Simulation summary

* thermal atomic layer deposition of molybdenum on Mo(321) with MoCp(CO)2(NO) as the precursor and O2 as the co-reactant, doses: 10 Pa for 2 s then 100 Pa for 10 s, with 5 s purges: a mean-field microkinetic model on optB88-vdW//rev-vdW-DF2 (worse than guessing on published processes) (remark: this model missed its lab check; every site acts as a step edge in the model; the model has no sink for the precursor's carbon, so any that stays limits growth; saturation is unsure, as dense layers rebuild the surface; no growth of Mo, with solid MoO2 favoured; that may be false, as this functional puts deposition too far uphill) net Mo loading per cycle at T = 100 °C 0.00 atoms/nm², net Mo loading per cycle at T = 200 °C 0.080 atoms/nm²